First-principles data

crystal	space group	case	functional	remark	result
Cd<sub>3</sub>Zn<sub>2</sub>Te<sub>5</sub>	Cm	-	GGA-PBEsol	-	mean atomic volume 31.5 A^3/atom
Fe<sub>3</sub>Al<sub>2</sub>Si<sub>3</sub>	P-1	substitutional tantalum on the iron site (12-fold site), 1 out of 12	r2SCAN meta-GGA	doubtful	net magnetic moment of the simulation cell (spin only) 1 μB; maximum atom-resolved spin moment 1.180 μB
Hg3Zn5S4Te4	Pm	Sb substituting for Te (site 4 of 4), 1 in 8	GGA-PBEsol	-	energy of substitution 1.25 eV
RhPd<sub>3</sub>	I4/mmm	(100) face, 3.9 Å thin film	HSE06 hybrid DFT	-	net magnetization 0.74 μ_B/atom